Computed values

the gas-phase dissociation BCl2(NHMe)⁻ → BCl2⁻ + NHMe was studied in ωB97M-V//ωB97X-D3(BJ) (remark: not checked against measurements; the ion is at best metastable; a dipole-bound anion wouldn't show in this basis), where its E_diss at 0 K equals 3.52 eV.

Within ωB97X-D3(BJ), gaseous Zn(OH)(hfac) (name: (hexafluoroacetylacetonato)(hydroxo)zinc) is found to have a Hirshfeld charge on Zn of 0.61 e, an OH group charge (Hirshfeld) of -0.32 e and a Hirshfeld charge on the hexafluoroacetylacetonato ligand of -0.30 e.

Within r²SCAN-D4//ωB97X-D3(BJ), the gas-phase electron-impact dissociative ionization SiFBr2I + e⁻ → I⁺ + SiFBr2 + 2e⁻ (remark: not checked against measurements) is found to have a 0 K thermochemical threshold energy of 13.37 eV.

An O atom (bonded to 1 Ga and 2 Zn at 1.80 to 2.03 Å) in amorphous In-Ga-Zn oxide (In:Ga:Zn = 1:1:2) (defect-free, quenched sample 5) was studied in LAK on r²SCAN geometries (remark: such values missed their lab check; a learned potential made the glass), where its oxygen-17 quadrupolar coupling C_Q equals 4.24 MHz.

*WI2 → *WI + *I on t-WSi2(112) (tetragonal phase, Si-terminated) was studied in rev-vdW-DF2, where its W-I bond length in the transition state (breaking bond) equals 3.18 Å, its magnitude of the imaginary frequency at the transition state in the rigid-slab approximation equals 13 cm-1, its transition-state net Bader charge of the adsorbate equals -0.35 e and its ZPE correction to E_a,fwd equals -0.01 eV.

Within ωB97M-V/SMD//B3LYP-D4, the second transition state in the aqueous cleavage of the Si-C bond of Si(OH)3-C2H5 (a cluster model of a low-k film, as made or after a plasma) by F⁻ (3 further explicit waters, etchant at 1 mol/L, associative path; at this point: Si-C breaks and H transfer) is found to have a WBI of the Si–C bond to the leaving group of 0.24, a partial charge on the central Si from IAO population analysis of 1.91 e and a q_IAO(leaving C) of -0.76 e.

Within optB88-vdW//rev-vdW-DF2, adsorbed SiH2OH on Si-terminated Mo5Si3(110) (remark: the same calculation in rev-vdW-DF2 missed its lab check) is found to have an E_f [H2O(g)/SiH4(g)/H2(g) reference] of -2.13 eV.

Within transition-state theory with Eckart tunneling on ωB97M-V//ωB97X-D3(BJ), the gas-phase reaction Hf(CH3)2Cp2 + cyclo[OSiH2OSiH2OSiH2] → Hf(OSiH2OSiH2OSiH2(cyclo[CHCHCHCHCH]))(CH3)2Cp (second reactant: a molecular model of a siloxane ring of three Si; surface modeled: silica) (remark: not checked against measurements; another of the model's groups binds in the highest saddle, which may lie too low) is found to have a log₁₀ of the second-order rate constant (cm³ molecule⁻¹ s⁻¹) in the infinite-pressure limit at 100 °C of -39.0, a log₁₀ of the second-order rate constant (cm³ molecule⁻¹ s⁻¹) in the infinite-pressure limit at 200 °C of -34.1, a log₁₀ of the second-order rate constant (cm³ molecule⁻¹ s⁻¹) in the infinite-pressure limit at 300 °C of -30.9 and a log₁₀ of the second-order rate constant (cm³ molecule⁻¹ s⁻¹) in the infinite-pressure limit at 400 °C of -28.6.

the electron-attachment-induced cleavage of vapor-phase AsOF2 into neutral AsOF and the atomic fluorine anion was studied in r²SCAN-D4//ωB97X-D3(BJ) (remark: not checked against measurements), where its 0 K thermochemical threshold energy equals -0.60 eV.

Within ωB97M-V//ωB97X-D3(BJ), the electron-attachment-induced cleavage of vapor-phase BCl3(PH3) into neutral BCl2(PH3) and the atomic chlorine anion (remark: not checked against measurements) is found to have a 0 K thermochemical threshold energy of 0.91 eV.

Within PBEsol ΔSCF on r²SCAN+rVV10 geometries, a C atom (in C6H15O3Si; bonded to 3 H and C; one of 3 alike) of the adsorbed product of the step O-H* + Si(OEt)4 → O-Si(OEt)3* + EtOH on hydroxylated monoclinic HfO2(-111) surface (2.3 terminal OH/nm², 2.3 bridging OH/nm²) (areal coverage of 0.76 per square nanometer) (remark: not checked against measurements; the product may have lower forms) is found to have a core-level C 1s binding-energy shift (relative to C bonded to 3 H and C in gaseous Si(OEt)4) of -0.77 eV.

a peroxo species hosting self-trapped holes (charge state +2) in reduced-density a-InGaZnO4 (5.53 g/cm³) (no more than a few Å from an O site at the VB top that originally had Zn–O bonds of 1.89 and 1.91 Å and one In–O bond of 2.13 Å, Fermi level at E_c, defect-free film taken as zero) was studied in HISS (remark: a learned potential made the glass; not checked against measurements, and a related check on crystals missed; one site in one model), where its defect formation energy E^f[X^q] for q = +2 equals 4.47 eV.

The reaction O-H* + Ta(NMe2)5 → O-Ta(NMe2)4* + HNMe2 (Ta(NMe2)5 = pentakis(dimethylamido)tantalum) at a full inhibitor layer of (dimethylamino)trimethylsilane (bound by SiMe3(NMe2) + H* → SiC3H9* + C2H7N; 2.8 per nm²) on amorphous SiO2 with 4.1 OH per nm² (1.45 nm² cell) was studied in rev-vdW-DF2//r²SCAN+rVV10 (remark: not checked against measurements; one patch of a glass that a learned potential made; the slab has a lower form), where its ΔE_rxn (separated reactants → adsorbed products) equals 2.81 eV and its E(separated products) − E(separated reactants) equals 1.86 eV.

Within ωB97M-V/SMD//B3LYP-D4, the aqueous cleavage of the Ge-N bond of Ge(OH)3-NHGe(OH)3 (a cluster model of the oxidised surface of a nitride of Ge) by HF2⁻ (3 further explicit waters, etchant at 1 mol/L, associative path) (remark: this method missed its lab check; the change with temperature is unreliable) is found to have a Gibbs free energy barrier at 80 °C (largest rise from the reactants or any preceding minimum) of 36.3 kJ mol⁻¹ and a log10 of the Eyring rate constant per bond (s⁻¹) at 80 °C and 1 M etchant of 7.5.

Within HSE06, the V_O–V_Al center in rhombohedral LaAlO3 (ground-state structure at each charge state q) (remark: rough, as the host's stress is far from linear; not checked against measurements) is found to have a defect relaxation volume in charge state -1 at E_F = E_VBM of 4.0 Å3, a relaxation volume (charge state -1, electron reservoir at the CBM) of 5.5 Å3, a biaxial strain coefficient of the formation energy ((001) plane, tensile strain positive) in charge state -1, Fermi energy at the valence-band maximum of -68 meV/%, a minimum ∂E_form/∂ε over orientations, uniaxial tension along [100] with lateral relaxation, charge state -1, Fermi level at E_v of -42 meV/% and a strain coefficient of the formation energy (tension positive) for uniaxial loading along [100] with free lateral relaxation, most positive over orientations, charge -1, Fermi level at E_V of 14 meV/%.

MoCl5 adsorbed on a full inhibitor layer of 1,3-dimethylimidazol-2-ylidene (bound by IMe → C5H7N2* + ½ H2; 3.4 per nm²), less one molecule per cell, on clean TiN(100) (1.78 nm² supercell) was studied in optB88-vdW//r²SCAN+rVV10 (remark: not checked against measurements; its electronic state is in doubt), where its non-dissociative adsorption energy (negative if bound) equals -5.33 eV.

An ordered monolayer of the phosphonic acid C2H7O3P (R-PO(OH)2 → RPO3H* + ½ H2, R = ethyl) on bare (0001)-oriented ruthenium surface (3.17 molecules/nm², 1 per cell) was studied in optB88-vdW on rev-vdW-DF2 geometries (remark: not checked against measurements; noisy by about 0.05 eV), where its φ (uncoated substrate) equals 5.32 eV.

Within r2SCAN, Mn at a Σ = 13 (320)[001] symmetric tilt GB in face-centred cubic Cu (solute coverage of one atom per 0.69 nm²) (remark: this method missed its lab check) is found to have a minimum segregation energy over all sites, relative to a substitutional site in bulk Cu (negative if bound) of -0.43 eV.

An In atom (bonded to 6 O; 2.58 Å from the defect) at interstitial H (charge +1; as a hydroxyl; nearest metals Zn at 2.5 Å, Zn at 2.5 Å, In at 2.6 Å, Zn at 2.7 Å and In at 2.7 Å) in amorphous In-Ga-Zn oxide (In:Ga:Zn = 1:1:4) was studied in r2SCAN (remark: such values missed their lab check, which had only other elements; a learned potential made the glass; includes a lasting rearrangement of the glass), where its ¹¹⁵In C_Q equals 243 MHz and its electric field gradient asymmetry parameter equals 0.20.

the oxygen vacancy with added fluorine near the interface between Al2O3 and (001) silicon (0.2 Å into the amorphous Al2O3 from interface 1, the upper (001) face of Si against Al2O3) was studied in HISS (remark: one site in one model; not checked against measurements), where its F binding energy at fixed charge state q = 0 (free-atom reference, positive = bound) equals 3.78 eV, its binding energy relative to an isolated F atom with the Fermi level at the Si valence band maximum (positive = bound) equals 4.99 eV, its E_b vs. free F atom (E_F at Si midgap, positive if bound) equals 4.29 eV and its energy required to remove F as a free atom with E_F at the bottom of the Si conduction band equals 4.47 eV.

Within r2SCAN, an N vacancy near the interface of Si3N4 on the polar faces of GaN (0.8 Å into the GaN from interface 2, the N face, (000-1), of GaN against Si3N4, total charge +2, reaction: H in the N vacancy → the vacancy + H on a nearby anion) (remark: one path at one site in one model; only H's modes are counted; not checked against measurements) is found to have a zero-point energy of the transition state minus that of the reactant state, with hydrogen of -0.077 eV, a zero-point energy correction to the forward activation energy, with deuterium of -0.055 eV, a zero-point shift of the backward barrier, protium of -0.201 eV, a zero-point energy correction to the reverse barrier for deuterium of -0.142 eV, a zero-point energy of the products minus that of the reactants, with hydrogen of 0.124 eV and a difference in zero-point energy between products and reactants, with deuterium of 0.088 eV.

Within r²SCAN + Boltzmann transport with a constant mean free path, Ba3Ga2Al3 (P63/mmc) (r2SCAN structure) (remark: this method missed its lab check; a component's sign depends on the scattering that is assumed) is found to have a low-field ordinary Hall constant at 295 K for a field applied along the a direction (positive if hole-like) of 10.7 ×10⁻¹⁰ m³/C, a R_H (ordinary, B → 0, B ∥ c, T = 295 K, negative if electron-like) of 4.70 ×10⁻¹⁰ m³/C and an orientationally averaged weak-field ordinary Hall coefficient at 295 K of 8.67 ×10⁻¹⁰ m³/C.

yttrium substituted on the hafnium site at the 180° domain wall on (010) in ferroelectric Pca2_1 Hf0.5Zr0.5O2 (with the tetragonal pattern kept and the polar layers in register, cations ordered in planes that alternate along c, at +1% biaxial strain across the polar axis, charge -1, defect at (0, 0, 0) of the non-polar parent's cell, one defect per 53 Å² of wall, wall moving with oxygen staying in its cation tetrahedron) was studied in r²SCAN on r²SCAN+rVV10 geometries (remark: not checked against measurements; uncorrected for its images' field, which can attract the wall), where its maximum cumulative energy rise as the domain wall passes the defect, easier direction equals 0.286 eV and its maximum cumulative energy rise as the domain wall passes the defect, harder direction equals 0.288 eV.

The Pt_Si–Ga_Si center in Si-I (spin magnetic moments of 0 and 1 μB in charge states +1 and 0, respectively) was studied in r2SCAN (remark: such values missed their lab check), where its emission linewidth at 0 K for electron capture by the +1 charge state equals 0.05 eV and its emission linewidth at 0 K for hole capture by the 0 charge state equals 0.09 eV.

the gas-phase dissociative electron attachment e⁻ + TiCl3(acac) → TiCl2(acac)⁻ + Cl (acac: acetylacetonato) was studied in B2GP-PLYP-D3(BJ)//ωB97X-D3(BJ) (remark: not checked against measurements; a ground state's spin is unsure), where its 0 K thermochemical threshold energy equals 1.88 eV.

the reaction Ti(C6H6)2(g) + 9/2 [AlH(CH3)2]2(g) → Al3Ti(s) + 6 Al(CH3)3(g) + 2 C6H6(g) + 9/2 H2(g) was studied in ωB97M-V with measured sublimation enthalpies and rev-vdW-DF2's formation energy of the solid (remark: this method missed its lab check), where its 298 K reaction enthalpy equals 0.44 eV.

BH2F* dissociation to BH2* + F* at the (211) surface of rhodium was studied in optB88-vdW//rev-vdW-DF2 (remark: not checked against measurements), where its reaction energy E_rxn, non-interacting separate adsorbates equals 0.56 eV.

The H_i–Mg_Si center in 4H-SiC (4H polytype, charge 0, spin 1/2, on the quasi-cubic site of Si, about C1 symmetry, nucleus: C with 4 Si at 1.88 to 1.90 Å, 2.84 Å from the atom with the most spin) was studied in HSE06, where its principal ¹³C hyperfine coupling constant of smallest magnitude equals 1.73 MHz, its ¹³C hyperfine tensor eigenvalue with the second-largest absolute value equals 1.81 MHz, its largest-magnitude principal component of the carbon-13 HFC tensor equals 33.3 MHz and its part of the ¹³C hyperfine constant a_iso due to core-electron spin polarization equals -11.9 MHz.

Within r2SCAN, an O vacancy with added H near the interface of amorphous HfO2 on amorphous InGa3Zn2O8 (2.5 Å into the amorphous InGa3Zn2O8 from interface 1) (remark: one site in one model; shallow levels aren't counted; the passivant doesn't stay bonded at the defect; includes a wider rearrangement of the stack) is found to have a thermodynamically stable charge state for all Fermi levels in the gap of amorphous InGa3Zn2O8 of 3 e.

the aqueous cleavage of the Si-N bond of Si(OH)-NH at a corner of the cage Si4(NH)6, whose other corners bear H (a cluster model of silicon nitride) by acid hydrolysis with H3O⁺ (1 M etchant, 3 more waters treated explicitly, associative channel) was studied in r²SCAN-D4/SMD//B3LYP-D4 (remark: this method missed its lab check; the change with temperature is unreliable; ωB97M-V's Si-N barriers are far below those from measured etch rates), where its log10 of the Eyring rate constant per bond (s⁻¹) at 80 °C and 1 M etchant equals 9.5 and its log10 of the Eyring rate constant per bond (s⁻¹) at 160 °C and 1 M etchant equals 9.5.

free-standing 1T-SnSe2 monolayer with Mg at the Sn site was studied in HSE06 (remark: a further charge may be stable), where its favored charge state with the Fermi energy at the gap centre equals 0.00 e, its most positive thermodynamically stable charge equals 2 e and its lowest thermodynamically stable charge state equals -2 e.

the H-decorated Zn_In defect in the near-interface region of a-Al2O3 on bixbyite In2O3(001) (3.9 Å inside the bixbyite In2O3 layer, measured from interface 1) was studied in r2SCAN (remark: one site in one model; not checked against measurements), where its energy of the passivation reaction (products minus reactants), with the atomic chemical potential set by H2 molecules and E_F at the centre of the gap of bixbyite In2O3 equals -1.90 eV.